Simulation summary

Compound & Space group & Case & Functional & Result & lab value \\
\hline
Sc3Zn3N & No. 227 & - & r²SCAN+rVV10 & density 5.36 g/cm³; energy above competing phases -6 meV/atom; cohesive energy 4.15 eV/atom; states at Fermi level 0.42 per eV per atom & - \\
BaNi3As2 & No. 12 & - & r²SCAN & density 7.13 g/cm³; energy above competing phases 53 meV/atom; cohesive energy 4.19 eV/atom; states at Fermi level 0.79 per eV per atom & - \\
BaNd2ZnO5 & I4/mcm & - & r²SCAN+rVV10 & density 7.24 g/cm³; energy above competing phases -39 meV/atom & - \\
NiGaO3 & No. 2 & - & r²SCAN+U & density 6.21 g/cm³; energy above competing phases 113 meV/atom & - \\
Ti5Mo & P-1 & - & r²SCAN & density 5.52 g/cm³; energy above competing phases 33 meV/atom; cohesive energy 4.85 eV/atom; states at Fermi level 1.10 per eV per atom & - \\
V2O(PO4) & I41/amd & - & r²SCAN & density 3.94 g/cm³; energy above competing phases -2 meV/atom; cohesive energy 5.91 eV/atom; states at Fermi level 0.13 per eV per atom & - \\
Bi4GeTe7 & No. 164 & - & r²SCAN+D4 & density 7.36 g/cm³; energy above competing phases 15 meV/atom & density 7.638 g/cm³ (trigonal, from X-ray cell) \\
Fe7Co24Sb & No. 221 & - & r²SCAN & density 8.86 g/cm³; energy above competing phases 128 meV/atom; cohesive energy 4.62 eV/atom; states at Fermi level 0.54 per eV per atom & - \\
orthorhombic manganese(II) orthovanadate & - & - & r²SCAN+U & density 4.24 g/cm³; energy above competing phases -18 meV/atom & - \\
CaAl5 & No. 191 & - & r²SCAN+rVV10 & density 2.47 g/cm³; energy above competing phases 46 meV/atom; cohesive energy 3.63 eV/atom; states at Fermi level 0.36 per eV per atom & - \\
Zr6Nb30C24S & No. 8 & treated as non-magnetic & r²SCAN & density 7.39 g/cm³; cohesive energy 7.40 eV/atom; states at Fermi level 0.377 per eV per atom & - \\
V32C15F & No. 5 & treated as non-magnetic & r²SCAN & density 5.85 g/cm³; cohesive energy 6.08 eV/atom; states at Fermi level 0.377 per eV per atom & - \\